Computed values

Calculations on lanthanum rhodium silicide (LaRhSi2) [Cmcm, #63] with r2SCAN yield a formation energy per atom of -1.00 eV/atom.